Computed values

r2SCAN+rVV10 gives MnTiTe₈ [#89] an average DOS within approximately ±0.2 eV of the Fermi level of 0.426 states/eV per atom and a max. atomic spin moment ms of 4.101 μ_B. vdW-DF2 gives hexagonal Co₃N an average DOS within approximately ±0.2 eV of the Fermi level of 1.300 states/eV per atom, a spin polarization around the Fermi energy of -35.83 % and a max. atomic spin moment ms of 0.706 μ_B. r²SCAN gives CuNi [#221] (on the lattice of IrCu) an average DOS within approximately ±0.2 eV of the Fermi level of 1.137 states/eV per atom, a ⟨vF⟩ of 2.985 10⁵ m/s, a spin polarization around the Fermi energy of -65.89 % and a max. atomic spin moment ms of 0.536 μ_B. r²SCAN gives SnGeSi₄C₄ [#8] (at 12 GPa) an average DOS within approximately ±0.2 eV of the Fermi level of 0.076 states/eV per atom. HSE06 predicts that Mn₄CaBaSb₄ [#6] (on the lattice of BaCaMn4Bi4) has an average DOS within approximately ±0.2 eV of the Fermi level of 0.253 states/eV per atom, a spin polarization around the Fermi energy of 54.45 % and a max. atomic spin moment ms of 4.319 μ_B. r²SCAN predicts that Sc₅PSe₄ [#87] (at 8 GPa) has an average DOS within approximately ±0.2 eV of the Fermi level of 0.452 states/eV per atom. HSE06 gives Ni₃Fe₄Pt [#5] (+4.5% uniaxial strain along [100]) an average DOS within approximately ±0.2 eV of the Fermi level of 0.303 states/eV per atom, a spin polarization around the Fermi energy of -31.66 % and a max. atomic spin moment ms of 3.311 μ_B. r²SCAN predicts that TaCa₃O₆ [#12] (+3% biaxial strain in the (100) plane) has an average DOS within approximately ±0.2 eV of the Fermi level of 0.904 states/eV per atom, a strain energy per atom of 14.91 meV per atom and an average of the two in-plane principal stresses (tension taken as positive) of 5.925 GPa. PBEsol+SOC gives rutile IrO₂ an average DOS within approximately ±0.2 eV of the Fermi level of 0.461 states/eV per atom. GGA-PBEsol gives AuOF [C2/m] an average DOS within approximately ±0.2 eV of the Fermi level of 0.788 states/eV per atom. MS2 predicts that SrC₆ [#221] (on the lattice of SrB6) has an average DOS within approximately ±0.2 eV of the Fermi level of 0.351 states/eV per atom. LDA gives gamma-MoC [#187] (+2% uniaxial strain along [1-100], other dimensions held) an average DOS within approximately ±0.2 eV of the Fermi level of 0.215 states/eV per atom, a ⟨vF⟩ of 5.687 10⁵ m/s, a strain energy per atom of 8.238 meV per atom and a uniaxial stress σ (positive in tension) of 13.17 GPa. GGA-PBEsol predicts that Co₄FeNi₅ [#123] has an average DOS within approximately ±0.2 eV of the Fermi level of 1.406 states/eV per atom, a spin polarization around the Fermi energy of -78.22 % and a max. atomic spin moment ms of 2.734 μ_B. GGA-PBEsol gives SnNiV₆ [#200] an average DOS within approximately ±0.2 eV of the Fermi level of 1.715 states/eV per atom. BEEF-vdW gives Hf₃S₅Te [#156] an average DOS within approximately ±0.2 eV of the Fermi level of 0.214 states/eV per atom. r²SCAN gives BiInS₂ [#166] (+2.4% biaxial strain in the (0001) plane, other dimensions held) an average DOS within approximately ±0.2 eV of the Fermi level of 0.143 states/eV per atom, a strain energy per atom of 11.24 meV per atom and an average of the two in-plane principal stresses (tension taken as positive) of 2.820 GPa. GGA-PBEsol predicts that InAl3P4 [I4/mmm] has an average DOS within approximately ±0.2 eV of the Fermi level of 0.428 states/eV per atom. rVV10 predicts that CdFe₆Si [#166] (no spin) has an average DOS within approximately ±0.2 eV of the Fermi level of 1.937 states/eV per atom. r2SCAN+D3(BJ) gives ReNb₂Te₆ [#12] an average DOS within approximately ±0.2 eV of the Fermi level of 0.340 states/eV per atom. BLYP predicts that Ru₃Mo [#25] (+2% uniaxial strain along [010], other dimensions held) has an average DOS within approximately ±0.2 eV of the Fermi level of 0.961 states/eV per atom and a ⟨vF⟩ of 4.526 10⁵ m/s. vdW-DF-C09 gives AuPd₂Ca₄ [#166] an average DOS within approximately ±0.2 eV of the Fermi level of 0.439 states/eV per atom. TASK gives AlNbHf₂ [#63] (-3% uniaxial strain along [001], other dimensions held) an average DOS within approximately ±0.2 eV of the Fermi level of 0.687 states/eV per atom. r²SCAN gives Zr2TiSe3Te3 [P3m1] an average DOS within approximately ±0.2 eV of the Fermi level of 0.246 states/eV per atom. HSE06 gives Mo₂WTe₆ [#12] (remark: doubtful: the average over energy may be far from the value at the Fermi level itself, and can even change the other way) an average DOS within approximately ±0.2 eV of the Fermi level of 0.417 states/eV per atom.